{"compound": "CFe₂RuZn", "space_group": "P4/mmm, No. 123", "method": "mBEEF", "heat of formation [eV/atom]": 0.07}
{"compound": "Cl₂CrF₄La", "space_group": "I4/mmm, No. 139", "system": "spins ferromagnetic", "method": "DFT-PBEsol", "heat of formation [eV/atom]": -2.78}
{"compound": "Fe₈GaP₄", "space_group": "I4/m, No. 87", "method": "DFT-PBEsol", "heat of formation [eV/atom]": -0.36}
{"compound": "MgSe₂Zn", "space_group": "Cm, No. 8", "system": "Cm order", "method": "DFT-HSE06", "heat of formation [eV/atom]": -1.13}
{"compound": "Mo₂Se₈TaTi", "space_group": "P6̄m2, No. 187", "method": "rev-vdW-DF2", "heat of formation [eV/atom]": -0.79}
{"compound": "Bi₂FeO₆Ru", "space_group": "Cm, No. 8", "method": "DFT-r2SCAN", "heat of formation [eV/atom]": -1.22}
{"compound": "GeHf₃O₈", "space_group": "Cmmm, No. 65", "method": "SevenNet-0 (machine-learned potential)", "heat of formation [eV/atom]": -2.87}
{"compound": "BaIrGa2", "space_group": "R-3m", "method": "DFT (LDA)", "remark": "doubtful: it includes the strain energy of another functional's geometry", "heat of formation [eV/atom]": -0.48}
{"compound": "BaCuSn₂", "space_group": "Cmcm, No. 63", "method": "DFT-r2SCAN", "heat of formation [eV/atom]": -0.50}
{"compound": "S₂W", "space_group": "R3̄m, No. 166", "method": "RPA@r2SCAN", "heat of formation [eV/atom]": -0.66, "observed": "S2W (hexagonal, P63/mmc): formation enthalpy -259.4 kJ/mol, or -0.8962 eV/atom (298 K)"}
{"compound": "Nb2GeSe2", "space_group": "R-3m", "method": "r2SCAN+D3(BJ)", "heat of formation [eV/atom]": -0.62}
{"compound": "CH₄", "space_group": "I4̄3m, No. 217", "method": "RPA@r2SCAN", "heat of formation [eV/atom]": -0.23}